{"compound": "monoclinic Hf5C4N", "space_group": "C2/m, No. 12", "method": "DFT-r2SCAN", "formation energy [eV atom⁻¹]": -1.30}
{"compound": "rhombohedral ErNi3Al9", "space_group": "R32, No. 155", "method": "DFT-r2SCAN", "formation energy [eV atom⁻¹]": -0.56}
{"compound": "η-carbide-type Zr3Zn3O", "method": "DFT-PBEsol", "formation energy [eV atom⁻¹]": -1.04}
{"compound": "triclinic Rb2AgPS4", "space_group": "P-1, No. 2", "method": "HSE06+D3", "formation energy [eV atom⁻¹]": -0.90}
{"compound": "monoclinic Tb2NiIr", "space_group": "P2_1/m, No. 11", "method": "DFT-r2SCAN", "formation energy [eV atom⁻¹]": -0.70}
{"compound": "orthorhombic V2O3F", "space_group": "Cmcm, No. 63", "method": "r2SCAN+U", "formation energy [eV atom⁻¹]": -2.67}
{"compound": "orthorhombic Sc2Si", "space_group": "Pnma, No. 62", "method": "DFT-r2SCAN", "formation energy [eV atom⁻¹]": -0.66}
{"compound": "Pd5Se4", "space_group": "P21/c", "method": "DFT-r2SCAN", "formation energy [eV atom⁻¹]": -0.33}
{"compound": "monoclinic BiRuO4", "space_group": "P2_1/c, No. 14", "method": "DFT-r2SCAN", "formation energy [eV atom⁻¹]": -1.19}
{"compound": "Y2BeO4", "space_group": "Pnma", "method": "DFT-r2SCAN", "formation energy [eV atom⁻¹]": -3.59}
{"compound": "rhombohedral SnP2Se3S3", "space_group": "R3, No. 146", "method": "r2SCAN+rVV10", "formation energy [eV atom⁻¹]": -0.30}
{"compound": "monoclinic SrLaMnNbO6", "space_group": "Pc, No. 7", "method": "DFT-r2SCAN", "formation energy [eV atom⁻¹]": -3.12}
{"compound": "hexagonal Nb2Zn3Al", "space_group": "P6_3/mmc, No. 194", "method": "DFT-r2SCAN", "formation energy [eV atom⁻¹]": -0.33}
{"compound": "Ca3RhN3", "space_group": "P63/m", "method": "DFT-r2SCAN", "formation energy [eV atom⁻¹]": -0.74}
{"compound": "Ag5I4Cl", "space_group": "R3m", "method": "DFT-r2SCAN", "formation energy [eV atom⁻¹]": -0.35}
{"compound": "tetragonal Hg8Bi", "space_group": "I4/mmm, No. 139", "method": "r2SCAN+rVV10", "formation energy [eV atom⁻¹]": 0.05}
{"compound": "HfZrSeS5", "space_group": "Pm", "method": "DFT-r2SCAN", "formation energy [eV atom⁻¹]": -1.37}
{"compound": "ZnBeTe2", "space_group": "P-4m2", "method": "HSEsol", "formation energy [eV atom⁻¹]": -0.52}
{"compound": "L12 Cu3Al", "space_group": "Pm-3m, No. 221", "method": "DFT-r2SCAN", "formation energy [eV atom⁻¹]": -0.19, "experiment": "Cu3Al (phase not stated): formation enthalpy = -16.8 kcal/mol, or -0.182 eV/atom (298 K)"}
{"compound": "Mn3Ga2Al", "space_group": "Cmmm", "method": "DFT-r2SCAN", "formation energy [eV atom⁻¹]": -0.27}
{"compound": "rhombohedral Mg2ZnAl3", "space_group": "R-3m, No. 166", "method": "DFT-r2SCAN", "formation energy [eV atom⁻¹]": -0.03}
{"compound": "HfZrN", "space_group": "P3m1", "method": "DFT-r2SCAN", "formation energy [eV atom⁻¹]": -1.36}
{"compound": "monoclinic C2F4", "space_group": "P2_1/c, No. 14", "method": "rev-vdW-DF2", "formation energy [eV atom⁻¹]": -1.20}
{"compound": "tetragonal MgZn3Se4", "space_group": "I-42m, No. 121", "method": "DFT-r2SCAN", "formation energy [eV atom⁻¹]": -1.00}